Simulation summary

[r2SCAN] InSc₃N₄(100) slab [I4/mmm], 4.5 Å thick layer: mean distance to the nearest neighbour = 2.170 Å, distance between the film's outermost nuclei = 2.502 Å, shortest distance between two atoms = 2.121 Å
[r2SCAN] AgYLaCa(110) slab [P4mm], 7.7 Å thick layer: mean distance to the nearest neighbour = 3.132 Å, distance between the film's outermost nuclei = 5.235 Å, shortest distance between two atoms = 2.977 Å